DFT results

| Compound | System | Theory | Remark | n_bb,broken per simulation cell |
|---|---|---|---|---|
| Cl-covered Si(111) at 5.2 Cl atoms/nm², starting from the clean (2×2) reconstruction with adatoms and rest atoms | lateral cell area of 1.53 nm² | r2SCAN+rVV10 | a rebuilt layer, which a real surface needn't reach | 7 |
| initially bare anatase TiO2(001), after adsorbing 10.9 HCl per nm² | 1.28 nm² cell | r2SCAN+rVV10 | a rebuilt layer, which a real surface needn't reach; the starting surface has a lower form | 11 |
| partially Br-substituted Ge(110):H (one H per top Ge atom, 0.7 H nm⁻² exchanged for Br) | lateral cell area of 1.36 nm² | r2SCAN+rVV10 | - | 0 |
| initially bare hexagonal La2O3(0001), after replacing 7.5 O per nm² by 2 Cl each | 1.20 nm² cell | r2SCAN+rVV10 | a rebuilt layer, which a real surface needn't reach | 9 |